Computed values

Crystal  Space group  Functional  Density of states within about 0.2 eV of the Fermi energy [states/eV per atom]
Cu3HgTe4  P-43m  DFT (LDA)  0.527